{"compound": "Hf2Pd2Cu2InAl", "space_group": "P-4m2, tetragonal", "method": "r2SCAN", "5d-projected local density of states at the Fermi level per eV per hafnium atom": 0.75, "4d-projected local density of states at the Fermi level per eV per palladium atom": 0.17, "3d-projected local density of states at the Fermi level per eV per copper atom": 0.13, "5s-projected local density of states at the Fermi level per eV per indium atom": 0.015, "5p-projected local density of states at the Fermi level per eV per indium atom": 0.21, "3p-projected local density of states at the Fermi level per eV per aluminum atom": 0.29}
{"compound": "BaCaGa4", "space_group": "Immm, orthorhombic", "method": "r2SCAN", "5d-projected local density of states at the Fermi level per eV per barium atom": 0.47, "3d-projected local density of states at the Fermi level per eV per calcium atom": 0.33, "4s-projected local density of states at the Fermi level per eV per gallium atom": 0.010, "4p-projected local density of states at the Fermi level per eV per gallium atom": 0.40}
{"compound": "La3RuSi3", "space_group": "C2/m, monoclinic", "method": "r2SCAN", "5d-projected local density of states at the Fermi level per eV per lanthanum atom": 0.54, "4f-projected local density of states at the Fermi level per eV per lanthanum atom": 0.052, "4d-projected local density of states at the Fermi level per eV per ruthenium atom": 0.43, "3p-projected local density of states at the Fermi level per eV per silicon atom": 0.16}
{"compound": "SrY4Ag5", "space_group": "P4/mmm, tetragonal", "method": "r2SCAN", "4d-projected local density of states at the Fermi level per eV per strontium atom": 0.71, "4d-projected local density of states at the Fermi level per eV per yttrium atom": 0.85, "4d-projected local density of states at the Fermi level per eV per silver atom": 0.054}